## rutile-type iridium dioxide, ε_[001] = -2%, uniaxial
WC results
density of states within about 0.2 eV of the Fermi level: 0.480 states/eV per atom

## HfTa2WC4 in R3m
rVV10 results
density of states within about 0.2 eV of the Fermi level: 0.302 states/eV per atom